{"compound": "gaseous GaCl3(SMe2)", "system": "name: trichloro(dimethyl sulfide)gallium", "method": "binary-encounter-Bethe (BEB) theory on Hartree-Fock orbitals with an ωB97M-V threshold", "remark": "not checked against measurements", "rate coefficient for ionization by electron impact (Maxwell–Boltzmann distribution, k_BT_e = 2 eV) [m³/s]": 3.2e-16, "rate coefficient for ionization by electron impact (Maxwell–Boltzmann distribution, k_BT_e = 3 eV) [m³/s]": 3.2e-15, "rate coefficient for ionization by electron impact (Maxwell–Boltzmann distribution, k_BT_e = 5 eV) [m³/s]": 2.4e-14, "rate coefficient for ionization by electron impact (Maxwell–Boltzmann distribution, k_BT_e = 10 eV) [m³/s]": 1.3e-13}